{"compound": "S₂Sc₃", "space_group": "R-3m, #166", "method": "r2SCAN", "states at the Fermi level per eV per atom of its element (Sc 3d)": 0.77, "states at the Fermi level per eV per atom of its element (S 3p)": 0.053}
{"compound": "In₅Sr₆Zn", "space_group": "Cmmm, #65", "method": "r2SCAN", "states at the Fermi level per eV per atom of its element (Sr 4d)": 0.42, "states at the Fermi level per eV per atom of its element (Zn 3d)": 0.004, "states at the Fermi level per eV per atom of its element (In 5s)": 0.040, "states at the Fermi level per eV per atom of its element (In 5p)": 0.60}
{"compound": "BiInO₆Ru", "space_group": "P-31c, #163", "method": "r2SCAN", "states at the Fermi level per eV per atom of its element (Bi 6s)": 0.092, "states at the Fermi level per eV per atom of its element (Bi 6p)": 0.010, "states at the Fermi level per eV per atom of its element (In 5s)": 0.007, "states at the Fermi level per eV per atom of its element (In 5p)": 0.009, "states at the Fermi level per eV per atom of its element (Ru 4d)": 0.41, "states at the Fermi level per eV per atom of its element (O 2p)": 0.17}
{"compound": "CuNi₂Pd₃", "space_group": "P4/mmm, #123", "method": "r2SCAN", "states at the Fermi level per eV per atom of its element (Ni 3d)": 1.99, "states at the Fermi level per eV per atom of its element (Pd 4d)": 0.65, "states at the Fermi level per eV per atom of its element (Cu 3d)": 0.24}
{"compound": "B₄NbV", "space_group": "P6/mmm, #191", "method": "r2SCAN", "states at the Fermi level per eV per atom of its element (Nb 4d)": 0.57, "states at the Fermi level per eV per atom of its element (V 3d)": 1.24, "states at the Fermi level per eV per atom of its element (B 2p)": 0.086}
{"compound": "AlLa₂Pd₃Si₄", "space_group": "P-4m2, #115", "method": "r2SCAN", "states at the Fermi level per eV per atom of its element (La 5d)": 0.52, "states at the Fermi level per eV per atom of its element (La 4f)": 0.089, "states at the Fermi level per eV per atom of its element (Pd 4d)": 0.18, "states at the Fermi level per eV per atom of its element (Al 3p)": 0.12, "states at the Fermi level per eV per atom of its element (Si 3p)": 0.29}
{"compound": "Pt₂SiSnSr", "space_group": "P4/nmm, #129", "method": "r2SCAN", "states at the Fermi level per eV per atom of its element (Sr 4d)": 0.41, "states at the Fermi level per eV per atom of its element (Pt 5d)": 0.29, "states at the Fermi level per eV per atom of its element (Sn 5s)": 0.061, "states at the Fermi level per eV per atom of its element (Sn 5p)": 0.35, "states at the Fermi level per eV per atom of its element (Si 3p)": 0.48}
{"compound": "Ca₂In₂NSr₂", "space_group": "I4₁/amd, #141", "method": "r2SCAN", "states at the Fermi level per eV per atom of its element (Sr 4d)": 0.24, "states at the Fermi level per eV per atom of its element (Ca 3d)": 0.26, "states at the Fermi level per eV per atom of its element (In 5s)": 0.015, "states at the Fermi level per eV per atom of its element (In 5p)": 0.52, "states at the Fermi level per eV per atom of its element (N 2p)": 0.031}